First-principles data

formula	space group	theory	refractive index	birefringence	expt.
Na₂Ga₂S₃ (sodium gallium sulfide)	C2/m, monoclinic	r2SCAN, of the electrons alone, at long wavelengths	2.196	0.109	-
intermetallic LiTiNiIn	F-43m, cubic	r2SCAN, of the electrons alone, at long wavelengths	4.940	0.000	-
nitrate of potash (KNO₃)	C2/c, monoclinic	r2SCAN, of the electrons alone, at long wavelengths	1.438	0.168	KNO3 (Pnma): refractive index 1.335 (at 589 nm, lower of two listed indices); KNO3 (orthorhombic nitre, Pnma): size of the birefringence 0.17 (at 589 nm)
IrSbAs	P2₁/c, monoclinic	r2SCAN, of the electrons alone, at long wavelengths	4.356	0.357	-
YCd₂AuSe₄ (yttrium cadmium gold selenide)	P-3m1, trigonal	r2SCAN, of the electrons alone, at long wavelengths	2.447	0.198	-
BaSr2TiO5	P4/mmm	r2SCAN, of the electrons alone, at long wavelengths	2.081	0.038	-
CsNaLi3Cl5	Pm	r2SCAN, of the electrons alone, at long wavelengths	1.555	0.005	-
SrBr2O4	Fddd	r2SCAN, of the electrons alone, at long wavelengths	1.913	0.379	-
RbVB₂O₆	P2₁/c, monoclinic	r2SCAN, of the electrons alone, at long wavelengths	1.579	0.149	-
Ba₃W₂O₉ (barium tungsten oxide)	R-3m, rhombohedral	r2SCAN, of the electrons alone, at long wavelengths	2.119	0.132	-
CsBaIF2	I4mm	r2SCAN, of the electrons alone, at long wavelengths	1.661	0.056	-
rhombohedral potassium hexafluoroarsenate(V)	-	r2SCAN, of the electrons alone, at long wavelengths	1.361	0.000	-
ZrNbO3(PO4)	P-3	r2SCAN, of the electrons alone, at long wavelengths	1.706	0.033	-
Li₄Al₃Ge₃O₁₂I	P-43n, cubic	r2SCAN, of the electrons alone, at long wavelengths	1.632	0.000	-
SrScHO2	P4/mmm	r2SCAN, of the electrons alone, at long wavelengths	2.065	0.081	-
Na₃Ac₃Se₂S₄	P-3m1, trigonal	r2SCAN, of the electrons alone, at long wavelengths	2.156	0.203	-